Computed values

NbW3Co8 (P-4m2) / SevenNet-l3i5 (machine-learned potential) / NbCo2–WCo2 mixing energy (Fd-3m endmembers as reference): 3.194 meV/atom